Simulation summary

| formula | system | method | remark | core-level Zr 3d5/2 binding energy (from the vacuum level of the adsorbate-free surface, calibrated to one measured line) [eV] |
|---|---|---|---|---|
| hydroxylated monoclinic ZrO2(-111), with 4.5 bridging OH per nm² | surface Zr atom (bonded to 7 O and H, and to Si of the adsorbate; 1.2 Å below the adsorbate-free surface's top heavy atom) beside reacted SiH2I2 (split into SiH2 (on O and Zr), I (on Zr) and I (with no bond to the surface)), coverage 0.75 per nm² | r2SCAN ΔSCF on r2SCAN+rVV10 geometries | its lab check passed, but had no case like this; its calibration, in a metal, may not carry over; other products may be lower; less sure, as electrons probably drifted into a level that the hole pulls down; less sure for a transition metal in a compound | 186.37 |